DFT results

methylated amorphous SiO₂ with 2.8 × 10¹⁴ Si-CH₃/cm² and 1.4 × 10¹⁴ OH/cm² (SiOCH model), reaction O-H* + Ru(tmm)(CO)3 → O-Ru(CO)3(tmm·H)* (Ru(tmm)(CO)3 = tricarbonyl(trimethylenemethane)ruthenium) at a full inhibitor layer of benzoic acid (bound by PhCOOH + OH* → C7H5O2* + H2O; 0.7 per nm²), lateral cell area: 1.45 nm² by r2SCAN+rVV10 (remark: one patch of a glass that a learned potential made; the slab may have a lower form) -> Bader charge of the reacting O atom at the transition state -1.44 e, Bader charge of the reacting H atom at the transition state 0.49 e, Bader charge of the reacting Ru atom at the transition state 1.01 e, Bader charge of the reacting C atom at the transition state -0.19 e
a-HfO₂ with an OH site density of 6.7 sites/nm², reaction O-H* + HfCp(NMe2)3 → O-Hf(C5H5)(NMe2)2* + HNMe2 (HfCp(NMe2)3 = (cyclopentadienyl)tris(dimethylamido)hafnium) at a full inhibitor layer of trimethoxy(propyl)silane (bound by Si(nPr)(OMe)3 + H* → SiC5H13O2* + CH4O; 2.5 per nm²), less one molecule per cell,, lateral cell area: 1.19 nm² by r2SCAN+rVV10 (remark: one patch of a glass that a learned potential made) -> Bader charge of the reacting O atom at the transition state -1.33 e, Bader charge of the reacting H atom at the transition state 0.59 e, Bader charge of the reacting Hf atom at the transition state 2.40 e, Bader charge of the reacting N atom at the transition state -1.26 e
clean α-Al₂O₃(0001) surface, etch step CH3F(g) → CH3 (on 1 O) + F (on 1 Al) (CH3F breaking its C-F bond), lateral cell area of 1.37 nm² by r2SCAN+rVV10 -> Bader charge of the reacting O atom at the transition state -1.72 e, Bader charge of the reacting Al atom at the transition state 2.59 e, Bader charge of the reacting C atom at the transition state 0.11 e, Bader charge of the reacting F atom at the transition state -0.81 e
a-Ta₂O₅ with an OH site density of 4.7 sites/nm², reaction [C5H13O2Si]* + Ru(tmm)(CO)3 → [C5H13O2Si]Ru(tmm)(CO)2* + CO (Ru(tmm)(CO)3 = tricarbonyl(trimethylenemethane)ruthenium) at a full inhibitor layer of trimethoxy(propyl)silane (bound by Si(nPr)(OMe)3 + H* → SiC5H13O2* + CH4O; 1.6 per nm²), less one molecule per cell,, lateral cell area: 1.27 nm² by r2SCAN+rVV10 (remark: an unconfirmed saddle; one patch of a glass that a learned potential made; the slab has a lower form) -> Bader charge of the reacting O atom at the transition state -1.41 e, Bader charge of the reacting Ru atom at the transition state 0.89 e, Bader charge of the reacting C atom at the transition state 1.12 e